{"formula": "In2PSb", "sg": "P3m1", "case": "(11-20) surface, 17.8 Å film", "xc": "DFT-r2SCAN", "EA [eV]": 4.3}
{"formula": "orthorhombic OsSnS", "sg": "Pmn2₁", "case": "(100) slab, 6.1 Å thin film", "xc": "DFT-PBE", "EA [eV]": 4.2}